Computed values

- PtAlSi in #216: r2SCAN imaginary part of the interband dielectric function at 0.5 eV 30, imaginary part of the interband dielectric function at 0.75 eV 19, imaginary part of the interband dielectric function at 1 eV 6.5, imaginary part of the interband dielectric function at 1.25 eV 3.5, imaginary part of the interband dielectric function at 1.5 eV 2.3, imaginary part of the interband dielectric function at 2 eV 1.6
- K2AcBiTe4 in P2/m: r²SCAN+rVV10 shifted to the HSE06 gap refractive index at 589 nm nearly normal to the ab plane 2.98, refractive index at 589 nm in a direction 4° from the a axis 3.31, real part of the refractive index for E ∥ b at 589 nm 3.60
- NiVO4 in #8: HSE06 largest sphere-integrated Ni moment magnitude 1.04 Bohr magnetons
- Zr3Ni8In in R3m: r2SCAN saturation magnetisation μ_0M_s 0.039 T, spin polarization of the density of states at the Fermi level 4 %
- ordered K0.25Na0.75Br in #65: r²SCAN+rVV10 hole eff. mass (a direction) 2.8 mₑ, m*_h,∥c 3.0 mₑ, hole mass along the b-axis 3.0 mₑ
- Ta4Fe4Si7 in I4/mmm: r2SCAN net magnetization 0.00 μ_B/atom
- CaSc4Zn5 in #123: r2SCAN average Bader charge of Ca 1.28 e, average Bader charge of Sc 1.44 e, average Bader charge of Zn -1.41 e
- InAlVF6 in #149: r²SCAN+U modulus of elasticity in shear 13.8 GPa, Young modulus 37.3 GPa, Poisson's ratio (μ) 0.35, density 3.59 g cm⁻³, hydrostatic bulk modulus 39.3 GPa, A_U 1.0
- MgAg5Ga2 in #139: r2SCAN L* (CIELAB colour) 92, CIELAB red-green coordinate a* -2, CIELAB yellow-blue coordinate b* 16, C* value in CIELAB color space 16
- Ca2MgPd5Ga2 in #127: r2SCAN hyperbolic spectral bandwidth Δ(ħω) 0.00 eV, ⟨ε_2^inter⟩ (800–2500 nm) 38
- MgBr2 in P-3m1: HSE06 calculated smallest valence-to-conduction band separation at the same k-point 5.58 eV, calculated band gap with SOC 5.43 eV, calculated lowest direct energy gap with spin–orbit effects 5.43 eV; vs lab value: band gap = 8.2 eV
- C10H20Cl2N4Pd in #14: r²SCAN+rVV10 V/N 9.1 Å³ per atom
- Y3Zn2In3 in #63: r2SCAN Y 4d PDOS per atom integrated over occupied states 2.1, normalized first moment of the occupied Y 4d projected density of states about E_F -1.77 eV, Zn 3d PDOS per atom integrated over occupied states 9.9, normalized first moment of the occupied Zn 3d projected density of states about E_F -7.44 eV, In 5s PDOS per atom integrated over occupied states 1.2, normalized first moment of the occupied In 5s projected density of states about E_F -5.90 eV
- Rb3Ce2USe6 in #12: r²SCAN+rVV10 magnitude of the Ce spin magnetic moment with spin-orbit coupling 1.04 Bohr magnetons, magnitude of the U spin magnetic moment with spin-orbit coupling 2.51 Bohr magnetons, total spin magnetic moment with spin-orbit coupling 4.87 μB per formula unit
- Ag3O2(SeO4) in Cmc21: r2SCAN V/N 14.1 Å³ per atom
- Na2PuSbTe4 in #10: r²SCAN+rVV10 V/N 31.9 Å³ per atom
- CrSn2O5 in #2: r²SCAN+U bulk resistivity times mean free path along the axis where the product is largest 211 ×10⁻¹⁶ Ω m²
- CeZnPO in #166: r2SCAN B/G 1.73, longitudinal speed of sound 5.42 km s⁻¹, transverse wave speed c_T 3.10 km s⁻¹, mean sound velocity v_m 3.44 km s⁻¹, Debye temperature 391 K, minimum phonon thermal conductivity 0.94 W/mK
- Mg5Ga4Al4 in #87: r2SCAN B_0 62 GPa
- V5TcSi2 in P-4m2: r2SCAN formation enthalpy -0.62 eV/atom
- CsMg2In2Cl7 in #155: r²SCAN+rVV10 V/N 35.7 Å³ per atom
- Sc3Al5 in #63: r2SCAN volume-specific absorption cross-section σ_abs/V of a small sphere in H₂O (400–700 nm) 18 μm²/μm³, volume-specific absorption cross-section σ_abs/V of a small sphere in H₂O (700–1350 nm) 6.0 μm²/μm³
- Cs2RbAg3Sb2 in #166: r²SCAN+rVV10 average Bader volume of Cs 37.4 Å3, average Bader volume of Rb 33.5 Å3, average Bader volume of Ag 28.8 Å3, average Bader volume of Sb 44.9 Å3
- ZrCo6Zn6 in Immm: r2SCAN average Bader charge of Zr 1.63 e, average Bader charge of Co -0.24 e, average Bader charge of Zn -0.03 e